Within GGA-PBE, a neutral Si-site vacancy (VSi) (next to 1 Mo, 5 Si and 4 W) in W2MoSi6 (space group Fmmm, orthorhombic) (27-atom simulation cell) is found to have an electronic density of states near the Fermi level (within about 0.4 eV) of 0.353 states/eV per atom.